Computed values

DD-r2SCAN predicts that C in an interstitial position (C_{i}) in baddeleyite-type hafnium oxide (M_tot = 0 μ_B at q = 0, M_tot = 1 μ_B at q = -1, metastable state at q = -1) (remark: a lower electronic state was found; one charge is never the lowest (negative U); such values missed their lab check) has a reorganization energy in charge state 0, from the optimized geometry of charge state -1 of 1.97 eV, a dimensionless Huang–Rhys coupling constant S for the defect relaxing in charge state 0 from its charge -1 geometry of 59, an effective phonon energy ħΩ in charge state 0, along the 0/-1 configuration coordinate of 30 meV, a reorganization energy in charge state -1, from the optimized geometry of charge state 0 of 1.78 eV, a dimensionless Huang–Rhys coupling constant S for the defect relaxing in charge state -1 from its charge 0 geometry of 58 and an effective phonon energy ħΩ in charge state -1, along the 0/-1 configuration coordinate of 27 meV.

r2SCAN gives Mn at a substitutional site (Mn_{Si}) in diamond cubic silicon [Fd-3m] (net magnetization 4 μB (q = -1), 5 μB (q = -2)) (remark: one charge would lose its carrier to a band; such values missed their lab check) a reorganization energy in charge state -1, from the optimized geometry of charge state -2 of 0.08 eV, a dimensionless Huang–Rhys coupling constant S for the defect relaxing in charge state -1 from its charge -2 geometry of 4.4, an effective phonon energy ħΩ in charge state -1, along the -1/-2 configuration coordinate of 19 meV, a reorganization energy in charge state -2, from the optimized geometry of charge state -1 of 0.09 eV, a dimensionless Huang–Rhys coupling constant S for the defect relaxing in charge state -2 from its charge -1 geometry of 4.7 and an effective phonon energy ħΩ in charge state -2, along the -1/-2 configuration coordinate of 19 meV.

DD-r2SCAN predicts that S incorporated on the N sublattice (S_{N}) in beta-silicon nitride (N site, CN = 3 (Si), d_avg = 1.74 Å, M = 1 μB (q = -2), 0 μB (q = -3), metastable at q = -2) (remark: it has rearranged away from the named sites; one charge is never the lowest (negative U); a lower electronic state was found; such values missed their lab check) has a reorganization energy in charge state -2, from the optimized geometry of charge state -3 of 1.25 eV, a dimensionless Huang–Rhys coupling constant S for the defect relaxing in charge state -2 from its charge -3 geometry of 36, an effective phonon energy ħΩ in charge state -2, along the -2/-3 configuration coordinate of 30 meV, a reorganization energy in charge state -3, from the optimized geometry of charge state -2 of 1.47 eV, a dimensionless Huang–Rhys coupling constant S for the defect relaxing in charge state -3 from its charge -2 geometry of 45 and an effective phonon energy ħΩ in charge state -3, along the -2/-3 configuration coordinate of 29 meV.

r2SCAN predicts that N in an interstitial position (N_{i}) in 4H-silicon carbide (M_tot = 1 μ_B at q = 0, M_tot = 0 μ_B at q = -1, metastable state at q = -1) (remark: such values missed their lab check) has a reorganization energy in charge state 0, from the optimized geometry of charge state -1 of 1.02 eV, a dimensionless Huang–Rhys coupling constant S for the defect relaxing in charge state 0 from its charge -1 geometry of 22, an effective phonon energy ħΩ in charge state 0, along the 0/-1 configuration coordinate of 43 meV, a reorganization energy in charge state -1, from the optimized geometry of charge state 0 of 0.67 eV, a dimensionless Huang–Rhys coupling constant S for the defect relaxing in charge state -1 from its charge 0 geometry of 12 and an effective phonon energy ħΩ in charge state -1, along the 0/-1 configuration coordinate of 51 meV.

r2SCAN gives Cu in an interstitial position (Cu_{i}) in quartz (silica) [P3221] (M_tot = 1 μ_B at q = +2, M_tot = 0 μ_B at q = +1, metastable state at q = +1) (remark: from an extrapolated curve; such values missed their lab check) a reorganization energy in charge state +2, from the optimized geometry of charge state +1 of 1.07 eV and a dimensionless Huang–Rhys coupling constant S for the defect relaxing in charge state +2 from its charge +1 geometry of 33.

DD-r2SCAN predicts that the Hf-vacancy pair (Hf_{In}–V_{O}) in IGZO [P2/m] (cation-ordered cell, In site with 6 O neighbours (mean In–O 2.19 Å), O site with 1 Ga + 3 In neighbours (mean 2.15 Å), total moment 0 μB at q = +3 and 1 μB at q = +2) (remark: one charge is never the lowest (negative U); the pair isn't bound at some charges; such values missed their lab check) has a reorganization energy in charge state +3, from the optimized geometry of charge state +2 of 1.17 eV, a dimensionless Huang–Rhys coupling constant S for the defect relaxing in charge state +3 from its charge +2 geometry of 48, an effective phonon energy ħΩ in charge state +3, along the +3/+2 configuration coordinate of 21 meV, an effective phonon energy ħΩ in charge state +2, along the +3/+2 configuration coordinate of 20 meV and a luminescence band width at 0 K for capture of a hole by the defect with charge +2 of 0.46 eV.